compound, symmetry, method, remark, E − E(I4̄m2) [meV/atom]
GeSb₂S₄, #160, DFT-LDA, doubtful: it includes the strain energy of another functional's geometry, -55.39